Calculated properties

PBEsol ΔSCF on r²SCAN+rVV10 geometries predicts that a surface Ga atom (bonded to 4 O, and to O of the adsorbate; 2.4 Å below the adsorbate-free surface's top heavy atom) beside intact adsorbed HCOOH on non-crystalline InGaZnO4 carrying 6.9 OH per nm² of surface (adsorbed at a surface density of 0.86 × 10¹⁴ per cm²) (remark: its lab check passed, but had no case like this; one small patch, and a learned potential made the glass; the surface is metastable, as it has a lower form; its calibration, in a metal, may not carry over) has a BE(Ga 2p3/2) relative to E_vac of the surface prior to adsorption (single-line experimental calibration) of 1122.12 eV.
PBEsol ΔSCF on r²SCAN+rVV10 geometries gives a Ga atom (in GaHO; bonded to O, and to 4 O of the surface) of the adsorbed product of the step (O)2GaEt* + H2O → (O)2Ga(OH)* + C2H6 (earlier: GaEt3 binds at O-H and loses Et as C2H6, then the grafted group loses Et as C2H6 to another O-H) on β-phase Ga2O3 (010) facet with a hydroxyl layer of 5.8 terminally bound and 5.8 bridge-bonded OH per nm² (adsorbed at a surface density of 0.73 × 10¹⁴ per cm²) (remark: its lab check passed, but had no case like this; its calibration, in a metal, may not carry over; the product may have lower forms) a BE(Ga 2p3/2) relative to E_vac of the surface prior to adsorption (single-line experimental calibration) of 1122.20 eV.
HSE06 ΔSCF on r²SCAN+rVV10 geometries gives a surface Ga atom (bonded to 3 N, and to S of the adsorbate; 0.1 Å above the adsorbate-free surface's top heavy atom) beside reacted H2S (split into SH (on Ga) and H (on N)) on clean GaN(10-10) (adsorbed at a surface density of 1.01 × 10¹⁴ per cm²) (remark: its lab check passed, but had no case like this; its calibration, in a metal, may not carry over; other products may be lower) a BE(Ga 2p3/2) relative to E_vac of the surface prior to adsorption (single-line experimental calibration) of 1121.95 eV.